| formula | space group | theory | bulk modulus [GPa] |
|---|---|---|---|
| ZrCuKTe3 | Pnma | DFT (r2SCAN) | 25 |